HISS predicts that LiCd2InS4 (I-42m) has a Debye temperature (elastic) of 251.3 K.
PBEsol predicts that ordered InP0.25Sb0.75 (#156) has a Debye temperature (elastic) of 204.3 K.